adsorbed O₃ on fluorinated bixbyite-phase In₂O₃(111) with a bridging F density of 3.4 nm⁻², non-dissociative adsorption, θ = 0.56 nm⁻² by r2SCAN+rVV10 -> shortest O-In bond length between adsorbate and surface 2.36 Å, largest change in O–O bond distance upon adsorption 0.048 Å